According to rev-vdW-DF2, an ordered monolayer of the phosphonic acid C6H2F5O3P (R-PO(OH)2 → RPO3H* + ½ H2, R = pentafluorophenyl) on W(110) (clean surface) (grafting density 4.04 molecules/nm², 2 per simulation cell) has a mean number of bonds to the surface of 3 per molecule and a mean bond length from the molecule's O to the surface's W of 2.27 Å.
At the rev-vdW-DF2 level, an ordered monolayer of the carboxylic acid C7H6O2 (R-COOH → RCOO* + H*, R = phenyl, H* on a surface anion) on bare (1-102)-oriented α-Al2O3 substrate (grafting density 2.74 molecules/nm², 2 per simulation cell) shows a mean number of bonds to the surface of 2 per molecule and a mean bond length from the molecule's O to the surface's Al of 1.91 Å.
According to rev-vdW-DF2, an ordered monolayer of the alkyne C8H6 (R-C≡CH → RCC* + ½ H2, R = phenyl) on Au(111) (clean surface) (grafting density 3.43 molecules/nm², 1 per simulation cell) (remark: without the herringbone reconstruction) has a mean number of bonds to the surface of 3 per molecule and a mean bond length from the molecule's C to the surface's Au of 2.21 Å.
According to rev-vdW-DF2, an ordered monolayer of the aminosilane C10H12F5NSi (O-H* + R-SiMe2(NMe2) → O-SiMe2R* + HNMe2, R = pentafluorophenyl) on 4H-SiC (0001) bearing a single OH on each uppermost Si atom (grafting density 2.44 molecules/nm², 1 per simulation cell) (remark: on the hexagonally stacked one of this polytype's two terraces) has a mean number of bonds to the surface of 1 per molecule and a bond length from the molecule's Si to the surface's O of 1.68 Å.